Simulation summary

cyclo[C(CCH<sub>2</sub>)CHCHCHCH]* on Ni-terminated δ-Ni<sub>2</sub>Si(100) (b < a < c setting); rev-vdW-DF2; zero-point energy change on adsorption (ΔZPE) 0.02 eV; q<sub>Bader</sub>(ads) -0.57 e; ΔΦ upon adsorption (1 adsorbate per 1.05 nm²) -0.55 eV; ω<sub>max</sub> of the adsorbate (harmonic) 3129 cm⁻¹
Ru(acac)3 on Ru(10-11), acac: acetylacetonate; rev-vdW-DF2 (remark: close to its periodic image, so may depend on the cell's size); zero-point energy change on adsorption (ΔZPE) -0.16 eV; q<sub>Bader</sub>(ads) -1.60 e; ΔΦ upon adsorption (1 adsorbate per 1.59 nm²) -1.66 eV; ω<sub>max</sub> of the adsorbate (harmonic) 3111 cm⁻¹
HCOOH/Mo(321); rev-vdW-DF2; zero-point energy change on adsorption (ΔZPE) 0 eV; q<sub>Bader</sub>(ads) -0.77 e; ΔΦ upon adsorption (1 adsorbate per 1.11 nm²) 0.02 eV; ω<sub>max</sub> of the adsorbate (harmonic) 3480 cm⁻¹
CH2NH adsorbed on Al-terminated Al3Ti(110); rev-vdW-DF2; zero-point energy change on adsorption (ΔZPE) 0.07 eV; ΔΦ upon adsorption (1 adsorbate per 1.4 nm²) -0.13 eV; ω<sub>max</sub> of the adsorbate (harmonic) 3307 cm⁻¹
CH<sub>3</sub>CCH adsorbate on a Si/Ti-terminated (131) slab of C54-type TiSi<sub>2</sub> (bulk axes a < b < c); rev-vdW-DF2; zero-point energy change on adsorption (ΔZPE) 0.08 eV; q<sub>Bader</sub>(ads) -1.57 e; ΔΦ upon adsorption (1 adsorbate per 1.11 nm²) -0.27 eV; ω<sub>max</sub> of the adsorbate (harmonic) 2975 cm⁻¹
W(CH<sub>3</sub>)<sub>6</sub> adsorbed on the Si-terminated (112) surface of tetragonal WSi<sub>2</sub>; rev-vdW-DF2; zero-point energy change on adsorption (ΔZPE) 0 eV; q<sub>Bader</sub>(ads) -0.08 e; ΔΦ upon adsorption (1 adsorbate per 1.24 nm²) 0.03 eV; ω<sub>max</sub> of the adsorbate (harmonic) 3048 cm⁻¹
H2O adsorbed on Ni/Si-terminated NiSi(111); rev-vdW-DF2; zero-point energy change on adsorption (ΔZPE) 0.08 eV; q<sub>Bader</sub>(ads) -0.06 e; ΔΦ upon adsorption (1 adsorbate per 1.16 nm²) -0.49 eV; ω<sub>max</sub> of the adsorbate (harmonic) 3466 cm⁻¹
Al(C<sub>2</sub>H<sub>5</sub>)I<sub>2</sub> adsorbed on the Al-terminated θ-CuAl<sub>2</sub>(001) surface; rev-vdW-DF2; zero-point energy change on adsorption (ΔZPE) 0 eV; ΔΦ upon adsorption (1 adsorbate per 1.46 nm²) 0.21 eV; ω<sub>max</sub> of the adsorbate (harmonic) 2979 cm⁻¹